Relaxed structures from a DFT study of Rh(CH2CHCHCH2) adsorbed on Rh(100)

They can include metastable forms and reference structures, such as a clean host or a free molecule. Learned potentials proposed many of the starting structures, and made any amorphous part.

A slab (C4H6Rh81), relaxed in rev-vdW-DF2 with the first 48 atoms held:
91
Lattice="10.7803 0 0 0 10.7803 0 0 0 25" pbc="T T F"
Rh 0 0 6
Rh 2.695 0 6
Rh 5.39 0 6
Rh 8.085 0 6
Rh 0 2.695 6
Rh 2.695 2.695 6
Rh 5.39 2.695 6
Rh 8.085 2.695 6
Rh 0 5.39 6
Rh 2.695 5.39 6
Rh 5.39 5.39 6
Rh 8.085 5.39 6
Rh 0 8.085 6
Rh 2.695 8.085 6
Rh 5.39 8.085 6
Rh 8.085 8.085 6
Rh 1.347 1.347 7.906
Rh 4.043 1.347 7.906
Rh 6.738 1.347 7.906
Rh 9.433 1.347 7.906
Rh 1.347 4.043 7.906
Rh 4.043 4.043 7.906
Rh 6.738 4.043 7.906
Rh 9.433 4.043 7.906
Rh 1.347 6.738 7.906
Rh 4.043 6.738 7.906
Rh 6.738 6.738 7.906
Rh 9.433 6.738 7.906
Rh 1.347 9.433 7.906
Rh 4.043 9.433 7.906
Rh 6.738 9.433 7.906
Rh 9.433 9.433 7.906
Rh 0 0 9.811
Rh 2.695 0 9.811
Rh 5.39 0 9.811
Rh 8.085 0 9.811
Rh 0 2.695 9.811
Rh 2.695 2.695 9.811
Rh 5.39 2.695 9.811
Rh 8.085 2.695 9.811
Rh 0 5.39 9.811
Rh 2.695 5.39 9.811
Rh 5.39 5.39 9.811
Rh 8.085 5.39 9.811
Rh 0 8.085 9.811
Rh 2.695 8.085 9.811
Rh 5.39 8.085 9.811
Rh 8.085 8.085 9.811
Rh 4.044 1.349 11.744
Rh 6.747 1.343 11.729
Rh 9.438 1.344 11.741
Rh 1.357 4.041 11.733
Rh 4.046 4.044 11.728
Rh 6.738 4.044 11.72
Rh 9.433 4.047 11.724
Rh 1.345 6.745 11.73
Rh 4.04 6.742 11.725
Rh 6.732 6.732 11.714
Rh 9.425 6.739 11.724
Rh 4.031 9.447 11.747
Rh 6.734 9.428 11.729
Rh 9.439 9.435 11.738
Rh 1.344 1.338 11.755
Rh 1.351 9.44 11.752
Rh 5.42 0 13.547
Rh 5.412 2.706 13.546
Rh 8.078 2.701 13.547
Rh 10.774 2.728 13.535
Rh 0.002 5.398 13.544
Rh 8.076 5.391 13.549
Rh 2.698 8.063 13.549
Rh 8.069 0.016 13.591
Rh 2.709 2.708 13.61
Rh 2.699 5.394 13.552
Rh 5.389 5.394 13.55
Rh 0.006 8.048 13.59
Rh 5.391 8.075 13.551
Rh 8.057 8.065 13.604
Rh 0.038 0.057 13.689
Rh 2.721 10.778 13.683
Rh 9.417 9.388 15.243
C 0.478 0.228 15.746
C 2.924 0.966 15.731
C 2.683 2.396 15.691
C 1.917 10.732 15.754
H 3.937 0.649 16.004
H 0.18 1.25 16.02
H 1.695 2.743 16.024
H 3.497 3.012 16.092
H 2.223 9.738 16.094
H 10.714 10.295 16.446

A slab (C4H6Rh81), relaxed in rev-vdW-DF2 with the first 48 atoms held:
91
Lattice="10.7803 0 0 0 10.7803 0 0 0 25" pbc="T T F"
Rh 0 0 6
Rh 2.695 0 6
Rh 5.39 0 6
Rh 8.085 0 6
Rh 0 2.695 6
Rh 2.695 2.695 6
Rh 5.39 2.695 6
Rh 8.085 2.695 6
Rh 0 5.39 6
Rh 2.695 5.39 6
Rh 5.39 5.39 6
Rh 8.085 5.39 6
Rh 0 8.085 6
Rh 2.695 8.085 6
Rh 5.39 8.085 6
Rh 8.085 8.085 6
Rh 1.347 1.347 7.906
Rh 4.043 1.347 7.906
Rh 6.738 1.347 7.906
Rh 9.433 1.347 7.906
Rh 1.347 4.043 7.906
Rh 4.043 4.043 7.906
Rh 6.738 4.043 7.906
Rh 9.433 4.043 7.906
Rh 1.347 6.738 7.906
Rh 4.043 6.738 7.906
Rh 6.738 6.738 7.906
Rh 9.433 6.738 7.906
Rh 1.347 9.433 7.906
Rh 4.043 9.433 7.906
Rh 6.738 9.433 7.906
Rh 9.433 9.433 7.906
Rh 0 0 9.811
Rh 2.695 0 9.811
Rh 5.39 0 9.811
Rh 8.085 0 9.811
Rh 0 2.695 9.811
Rh 2.695 2.695 9.811
Rh 5.39 2.695 9.811
Rh 8.085 2.695 9.811
Rh 0 5.39 9.811
Rh 2.695 5.39 9.811
Rh 5.39 5.39 9.811
Rh 8.085 5.39 9.811
Rh 0 8.085 9.811
Rh 2.695 8.085 9.811
Rh 5.39 8.085 9.811
Rh 8.085 8.085 9.811
Rh 1.351 1.349 11.72
Rh 4.046 1.335 11.732
Rh 6.741 1.345 11.732
Rh 9.443 1.356 11.711
Rh 1.345 4.04 11.721
Rh 4.042 4.035 11.732
Rh 6.736 4.038 11.739
Rh 9.43 4.046 11.726
Rh 1.341 6.735 11.72
Rh 4.049 6.745 11.749
Rh 9.421 6.745 11.733
Rh 1.347 9.435 11.726
Rh 9.432 9.434 11.731
Rh 6.732 6.745 11.752
Rh 4.048 9.419 11.751
Rh 6.73 9.427 11.761
Rh 0.005 0.01 13.547
Rh 2.691 2.687 13.55
Rh 8.096 2.695 13.548
Rh 2.669 5.375 13.542
Rh 2.654 8.083 13.546
Rh 2.693 0.002 13.552
Rh 5.362 0.009 13.596
Rh 8.143 0.036 13.594
Rh 0.003 2.701 13.552
Rh 5.388 2.675 13.55
Rh 5.374 5.366 13.59
Rh 8.095 5.386 13.552
Rh 10.775 5.389 13.551
Rh 8.119 8.08 13.6
Rh 10.779 8.081 13.55
Rh 5.304 7.99 13.758
Rh 6.742 9.54 15.252
C 5.088 5.687 15.644
C 5.106 7.141 15.801
H 4.122 5.213 15.883
H 4.136 7.608 16.033
H 5.936 5.152 16.095
C 6.263 7.774 16.429
H 7.166 7.154 16.495
C 6.196 8.968 17.195
H 5.223 9.422 17.414
H 6.994 9.194 17.909

A slab (C4H6Rh81), relaxed in rev-vdW-DF2 with the first 48 atoms held:
91
Lattice="10.7803 0 0 0 10.7803 0 0 0 25" pbc="T T F"
Rh 0 0 6
Rh 2.695 0 6
Rh 5.39 0 6
Rh 8.085 0 6
Rh 0 2.695 6
Rh 2.695 2.695 6
Rh 5.39 2.695 6
Rh 8.085 2.695 6
Rh 0 5.39 6
Rh 2.695 5.39 6
Rh 5.39 5.39 6
Rh 8.085 5.39 6
Rh 0 8.085 6
Rh 2.695 8.085 6
Rh 5.39 8.085 6
Rh 8.085 8.085 6
Rh 1.347 1.347 7.906
Rh 4.043 1.347 7.906
Rh 6.738 1.347 7.906
Rh 9.433 1.347 7.906
Rh 1.347 4.043 7.906
Rh 4.043 4.043 7.906
Rh 6.738 4.043 7.906
Rh 9.433 4.043 7.906
Rh 1.347 6.738 7.906
Rh 4.043 6.738 7.906
Rh 6.738 6.738 7.906
Rh 9.433 6.738 7.906
Rh 1.347 9.433 7.906
Rh 4.043 9.433 7.906
Rh 6.738 9.433 7.906
Rh 9.433 9.433 7.906
Rh 0 0 9.811
Rh 2.695 0 9.811
Rh 5.39 0 9.811
Rh 8.085 0 9.811
Rh 0 2.695 9.811
Rh 2.695 2.695 9.811
Rh 5.39 2.695 9.811
Rh 8.085 2.695 9.811
Rh 0 5.39 9.811
Rh 2.695 5.39 9.811
Rh 5.39 5.39 9.811
Rh 8.085 5.39 9.811
Rh 0 8.085 9.811
Rh 2.695 8.085 9.811
Rh 5.39 8.085 9.811
Rh 8.085 8.085 9.811
Rh 4.046 1.349 11.724
Rh 6.74 1.336 11.737
Rh 1.353 1.356 11.73
Rh 9.431 1.356 11.731
Rh 4.035 4.043 11.721
Rh 6.722 4.026 11.704
Rh 9.429 4.047 11.729
Rh 1.344 4.056 11.732
Rh 4.038 6.735 11.725
Rh 6.734 6.731 11.726
Rh 1.344 9.431 11.738
Rh 4.053 9.435 11.725
Rh 9.439 9.426 11.739
Rh 1.34 6.747 11.751
Rh 9.44 6.734 11.754
Rh 6.756 9.428 11.752
Rh 2.715 0.013 13.547
Rh 0.005 2.725 13.545
Rh 8.071 2.701 13.546
Rh 5.383 5.377 13.546
Rh 2.728 8.096 13.547
Rh 5.39 8.084 13.549
Rh 5.386 0.003 13.559
Rh 10.771 0.02 13.572
Rh 2.696 2.696 13.554
Rh 5.383 2.692 13.552
Rh 8.015 5.332 13.591
Rh 0.009 5.377 13.607
Rh 2.696 5.388 13.556
Rh 8.059 8.049 13.591
Rh 8.115 10.772 13.627
Rh 0.101 8.199 13.749
Rh 9.461 6.751 15.216
C 10.281 10.391 15.619
C 8.846 10.662 15.642
C 0.061 9.051 15.87
H 0.153 0.438 15.954
H 8.578 0.873 16.032
H 1.154 9.045 15.983
H 8.197 9.864 16.03
C 10.136 8.042 16.657
H 9.221 8.372 17.175
H 0.006 7.416 17.288

A slab (C4H6Rh81), relaxed in rev-vdW-DF2 with the first 48 atoms held:
91
Lattice="10.7803 0 0 0 10.7803 0 0 0 25" pbc="T T F"
Rh 0 0 6
Rh 2.695 0 6
Rh 5.39 0 6
Rh 8.085 0 6
Rh 0 2.695 6
Rh 2.695 2.695 6
Rh 5.39 2.695 6
Rh 8.085 2.695 6
Rh 0 5.39 6
Rh 2.695 5.39 6
Rh 5.39 5.39 6
Rh 8.085 5.39 6
Rh 0 8.085 6
Rh 2.695 8.085 6
Rh 5.39 8.085 6
Rh 8.085 8.085 6
Rh 1.347 1.347 7.906
Rh 4.043 1.347 7.906
Rh 6.738 1.347 7.906
Rh 9.433 1.347 7.906
Rh 1.347 4.043 7.906
Rh 4.043 4.043 7.906
Rh 6.738 4.043 7.906
Rh 9.433 4.043 7.906
Rh 1.347 6.738 7.906
Rh 4.043 6.738 7.906
Rh 6.738 6.738 7.906
Rh 9.433 6.738 7.906
Rh 1.347 9.433 7.906
Rh 4.043 9.433 7.906
Rh 6.738 9.433 7.906
Rh 9.433 9.433 7.906
Rh 0 0 9.811
Rh 2.695 0 9.811
Rh 5.39 0 9.811
Rh 8.085 0 9.811
Rh 0 2.695 9.811
Rh 2.695 2.695 9.811
Rh 5.39 2.695 9.811
Rh 8.085 2.695 9.811
Rh 0 5.39 9.811
Rh 2.695 5.39 9.811
Rh 5.39 5.39 9.811
Rh 8.085 5.39 9.811
Rh 0 8.085 9.811
Rh 2.695 8.085 9.811
Rh 5.39 8.085 9.811
Rh 8.085 8.085 9.811
Rh 9.423 1.345 11.718
Rh 1.349 1.354 11.747
Rh 6.727 1.354 11.732
Rh 1.352 4.037 11.748
Rh 9.43 4.044 11.728
Rh 6.735 4.051 11.727
Rh 1.355 6.729 11.737
Rh 4.041 6.738 11.738
Rh 9.437 6.737 11.724
Rh 6.749 6.752 11.708
Rh 1.35 9.43 11.735
Rh 4.039 9.434 11.741
Rh 6.736 9.439 11.725
Rh 9.432 9.43 11.719
Rh 4.033 1.351 11.751
Rh 4.039 4.037 11.754
Rh 8.074 2.692 13.547
Rh 10.723 2.699 13.544
Rh 8.087 5.4 13.55
Rh 5.403 8.083 13.546
Rh 10.753 10.757 13.537
Rh 2.685 0 13.618
Rh 5.399 -0.001 13.55
Rh 5.419 2.683 13.594
Rh -0.001 5.399 13.554
Rh 2.69 5.407 13.601
Rh 5.418 5.438 13.593
Rh 2.694 8.078 13.56
Rh 8.089 8.09 13.552
Rh 10.778 8.08 13.552
Rh 8.085 10.779 13.551
Rh 2.593 2.636 13.718
Rh 4.154 3.993 15.268
C 2.551 0.6 15.654
C 1.972 1.947 15.685
H 0.866 1.953 15.665
H 1.877 10.586 16.014
H 3.562 0.509 16.073
C 2.515 3.084 16.432
H 1.791 3.888 16.608
C 3.74 3.132 17.142
H 4.361 2.237 17.248
H 3.863 3.881 17.93

A slab (C4H6Rh81), relaxed in rev-vdW-DF2 with the first 48 atoms held:
91
Lattice="10.7803 0 0 0 10.7803 0 0 0 25" pbc="T T F"
Rh 0 0 6
Rh 2.695 0 6
Rh 5.39 0 6
Rh 8.085 0 6
Rh 0 2.695 6
Rh 2.695 2.695 6
Rh 5.39 2.695 6
Rh 8.085 2.695 6
Rh 0 5.39 6
Rh 2.695 5.39 6
Rh 5.39 5.39 6
Rh 8.085 5.39 6
Rh 0 8.085 6
Rh 2.695 8.085 6
Rh 5.39 8.085 6
Rh 8.085 8.085 6
Rh 1.347 1.347 7.906
Rh 4.043 1.347 7.906
Rh 6.738 1.347 7.906
Rh 9.433 1.347 7.906
Rh 1.347 4.043 7.906
Rh 4.043 4.043 7.906
Rh 6.738 4.043 7.906
Rh 9.433 4.043 7.906
Rh 1.347 6.738 7.906
Rh 4.043 6.738 7.906
Rh 6.738 6.738 7.906
Rh 9.433 6.738 7.906
Rh 1.347 9.433 7.906
Rh 4.043 9.433 7.906
Rh 6.738 9.433 7.906
Rh 9.433 9.433 7.906
Rh 0 0 9.811
Rh 2.695 0 9.811
Rh 5.39 0 9.811
Rh 8.085 0 9.811
Rh 0 2.695 9.811
Rh 2.695 2.695 9.811
Rh 5.39 2.695 9.811
Rh 8.085 2.695 9.811
Rh 0 5.39 9.811
Rh 2.695 5.39 9.811
Rh 5.39 5.39 9.811
Rh 8.085 5.39 9.811
Rh 0 8.085 9.811
Rh 2.695 8.085 9.811
Rh 5.39 8.085 9.811
Rh 8.085 8.085 9.811
Rh 1.339 1.345 11.727
Rh 4.036 1.336 11.732
Rh 6.731 1.345 11.725
Rh 9.419 1.359 11.708
Rh 1.346 4.04 11.728
Rh 4.045 4.033 11.718
Rh 6.741 4.042 11.719
Rh 9.434 4.046 11.724
Rh 1.353 6.742 11.748
Rh 4.036 6.739 11.747
Rh 6.741 6.74 11.735
Rh 9.441 6.746 11.737
Rh 6.737 9.429 11.741
Rh 9.433 9.431 11.738
Rh 1.353 9.429 11.754
Rh 4.04 9.423 11.751
Rh 8.088 0.013 13.546
Rh 2.698 2.684 13.546
Rh 10.77 2.697 13.55
Rh 2.691 5.334 13.544
Rh 5.414 5.362 13.537
Rh 2.708 0.03 13.593
Rh 5.391 0.008 13.55
Rh 10.733 0.027 13.593
Rh 5.392 2.694 13.551
Rh 8.08 2.699 13.552
Rh 8.091 5.388 13.551
Rh 10.771 5.389 13.555
Rh 5.39 8.074 13.618
Rh 8.092 8.084 13.56
Rh 10.764 8.08 13.602
Rh 2.754 7.984 13.719
Rh 1.399 9.548 15.268
H 3.424 6.257 15.667
C 3.44 7.363 15.687
C 4.793 7.929 15.653
H 5.581 7.246 16.009
H 4.895 8.937 16.077
C 2.311 7.917 16.438
H 1.506 7.198 16.626
C 2.275 9.148 17.139
H 3.173 9.766 17.231
H 1.534 9.281 17.933
